With DFT-LDA, we obtain for ScGaAl2N4 (space group #6) a conduction-band effective mass of 0.34 mₑ.

Calculations on TiSnS4 (space group #156) (at 1.5 gigapascals) with PBE+D3(BJ) (remark: doubtful: the gap is so narrow that the bands may be inverted) yield a conduction-band effective mass of 0.69 mₑ.